Simulation summary

According to DFT-r2SCAN, WRh3 (P63/mmc) has a bulk modulus of 313 GPa.

At the r2SCAN+rVV10 level, BrH<sub>2</sub>Tb (R-3m) shows a bulk modulus of 41 GPa.